Simulation summary

With r2SCAN+U, we obtain for NiCu₂F₆ [C2/m, monoclinic] an electrons per atom (filled shells, Cu 3d) of 9.1, a band centre from the valence band top (filled shells, Cu 3d) of -3.24 eV, an electrons per atom (filled shells, Ni 3d) of 8.1, a band centre from the valence band top (filled shells, Ni 3d) of -2.17 eV, an electrons per atom (filled shells, F 2p) of 5.7 and a band centre from the valence band top (filled shells, F 2p) of -3.56 eV.

Calculations on C10H6Cl2N2S2 [P-1] with r2SCAN+rVV10 yield an electrons per atom (filled shells, S 3p) of 3.8, a band centre from the valence band top (filled shells, S 3p) of -3.54 eV, an electrons per atom (filled shells, Cl 3p) of 5.1 and a band centre from the valence band top (filled shells, Cl 3p) of -2.94 eV.

With DFT (r2SCAN), we obtain for ScFe6Ga6 [Immm] an electrons per atom (filled shells, Sc 3d) of 2.0, a band centre from the Fermi level (filled shells, Sc 3d) of -2.13 eV, an electrons per atom (filled shells, Fe 3d) of 6.8, a band centre from the Fermi level (filled shells, Fe 3d) of -2.53 eV, an electrons per atom (filled shells, Ga 4s) of 1.2 and a band centre from the Fermi level (filled shells, Ga 4s) of -6.72 eV.

With DFT (r2SCAN), we obtain for Ni₇HfAs₂ [I4/mmm, tetragonal] an electrons per atom (filled shells, As 4p) of 3.9 and a band centre from the Fermi level (filled shells, As 4p) of -5.27 eV.